r²SCAN run on In2GaBP4 in I-42m finished: Debye temperature ΘD from the average sound velocity = 414.7 K
GGA-PBEsol run on Ba4CaO5 in I4/m finished: Debye temperature ΘD from the average sound velocity = 322.9 K
r²SCAN run on Nb2TaC2 in C2/c finished: Debye temperature ΘD from the average sound velocity = 525.8 K
PET-OMat-S (machine-learned potential) run on Cs2FeF5 in P4/mmm finished: Debye temperature ΘD from the average sound velocity = 201.8 K
r²SCAN run on NbZrW2C4 in P2/m finished: Debye temperature ΘD from the average sound velocity = 644.0 K
GGA-PBEsol run on Mg2AlSi2 in Immm finished: Debye temperature ΘD from the average sound velocity = 422.2 K
GGA-PBEsol run on InTaO4 in Cmcm finished: Debye temperature ΘD from the average sound velocity = 308.6 K
WC run on FeAg3 in Pm-3m (remark: not the ground state) finished: Debye temperature ΘD from the average sound velocity = 158.1 K
GGA-PBEsol run on Ni2Au2Sn3 in Amm2 finished: Debye temperature ΘD from the average sound velocity = 188.2 K
r²SCAN run on CaCu2In in R-3m finished: Debye temperature ΘD from the average sound velocity = 264.6 K
GGA-PBEsol run on LuC2 in C2/m finished: Debye temperature ΘD from the average sound velocity = 384.2 K
BEEF-vdW run on KHSe in P21/m, on the lattice of RbHSe finished: Debye temperature ΘD from the average sound velocity = 143.8 K
PBEsol+D3 run on HgIn2S4 in I-4 finished: Debye temperature ΘD from the average sound velocity = 203.7 K
GGA-PBEsol run on Nb5Cd in Cmmm finished: Debye temperature ΘD from the average sound velocity = 327.5 K
r²SCAN run on YGaO3 in Imma finished: Debye temperature ΘD from the average sound velocity = 514.2 K
r²SCAN run on ordered Ni2Si0.5Ge0.5 in Pmn21 finished: Debye temperature ΘD from the average sound velocity = 406.7 K
GGA-PBEsol run on LiCd2GaSe4 in I-4 finished: Debye temperature ΘD from the average sound velocity = 204.9 K
r²SCAN run on V2Al in I4/mmm, on the lattice of Nb2Al finished: Debye temperature ΘD from the average sound velocity = 434.8 K
r²SCAN run on Mg5Ag6Al in Immm, on the lattice of Mg5Ag6In finished: Debye temperature ΘD from the average sound velocity = 274.2 K
GGA-PBEsol run on LaC2 in C2/m finished: Debye temperature ΘD from the average sound velocity = 317.7 K
GGA-PBEsol run on CuAgPO3 in Pc finished: Debye temperature ΘD from the average sound velocity = 269.3 K
GGA-PBEsol run on LiSnNO in Pmmn, on the lattice of LiTiNO finished: Debye temperature ΘD from the average sound velocity = 667.7 K
r²SCAN run on Ca2CrN3 in P-1 finished: Debye temperature ΘD from the average sound velocity = 545.0 K
r²SCAN run on ordered LiTaSe1.5S0.5 in P3m1 finished: Debye temperature ΘD from the average sound velocity = 340.5 K